r2SCAN meta-GGA gives the 193Ir Mössbauer spectrum of Y2Ni2Ir2P3 (I-4m2) a quadrupole splitting (Ir) of 0.31 mm/s, a field gradient Vzz (Ir) of 1.98 ×10²¹ V/m² and a field gradient's asymmetry (Ir) of 0.26.

r2SCAN+rVV10 gives the 197Au Mössbauer spectrum of YAuSnSeS2 (Cmcm) a quadrupole splitting (Au) of -4.47 mm/s, a field gradient Vzz (Au) of -42.1 ×10²¹ V/m² and a field gradient's asymmetry (Au) of 0.10.

r2SCAN meta-GGA gives the 197Au nuclear gamma resonance (NGR) spectrum of Y4Rh2Au (R-3m) a quadrupole splitting (Au) of -0.06 mm/s, a field gradient Vzz (Au) of -0.56 ×10²¹ V/m² and a field gradient's asymmetry (Au) of 0.00.

r2SCAN meta-GGA predicts that the 197Au nuclear gamma resonance (NGR) spectrum of Sr5Au2Sn (I4/mcm) has a quadrupole splitting (Au) of -1.24 mm/s, a field gradient Vzz (Au) of -11.1 ×10²¹ V/m² and a field gradient's asymmetry (Au) of 0.60.

r2SCAN meta-GGA gives the 193Ir nuclear gamma resonance (NGR) spectrum of Ca3Ir2Sn4 (C2/m) a quadrupole splitting (Ir) of 2.73 mm/s, a field gradient Vzz (Ir) of 17.5 ×10²¹ V/m² and a field gradient's asymmetry (Ir) of 0.26.

r2SCAN meta-GGA gives the 193Ir nuclear gamma resonance (NGR) spectrum of Ni3RuIr3 (P6_3/m) a quadrupole splitting (Ir) of 0.33 mm/s, a field gradient Vzz (Ir) of 1.89 ×10²¹ V/m² and a field gradient's asymmetry (Ir) of 0.87.

r2SCAN meta-GGA predicts that the 193Ir nuclear gamma resonance (NGR) spectrum of Ca2IrPdSn4 (Amm2) has a quadrupole splitting (Ir) of -1.62 mm/s, a field gradient Vzz (Ir) of -10.0 ×10²¹ V/m² and a field gradient's asymmetry (Ir) of 0.57.

r2SCAN meta-GGA gives the 197Au nuclear gamma resonance (NGR) spectrum of YAuIn2 (Cmcm) a quadrupole splitting (Au) of 1.02 mm/s, a field gradient Vzz (Au) of 9.03 ×10²¹ V/m² and a field gradient's asymmetry (Au) of 0.61.